Computed values

Crystal & Case & Theory & Remark & Number of free holes per dopant \\
\hline
GaP (F-43m) with Be on 6.25% of the Ga sites (1.5×10²¹ cm⁻³) & periodic array of neutral dopants, at the undoped r2SCAN lattice, no spin-orbit coupling & TASK on r2SCAN geometries & not checked against measurements & 1 \\
niobium-doped 2H-MoTe2 (P63/mmc) at a doping level of 2.6×10²⁰ atoms/cm³ (2% Mo-site substitution) & layered crystal in bulk form, neutral dopant superlattice, r2SCAN+rVV10 cell parameters of the undoped host, SOC excluded & LAK on r2SCAN+rVV10 geometries & not checked against measurements & 1 \\
BAs (F-43m) with Mg on 6.25% of the B sites (2.3×10²¹ cm⁻³) & periodic array of neutral dopants, at the undoped r2SCAN lattice, no spin-orbit coupling & TASK on r2SCAN geometries & not checked against measurements & 1 \\
beryllium-doped cubic BN (space group F-43m), 1.56% B-site substitution, 1.3×10²¹ cm⁻³ & non-SOC calculation, ordered array of neutral impurities, host at its undoped r2SCAN lattice constants & LAK on r2SCAN geometries & not checked against measurements & 1 \\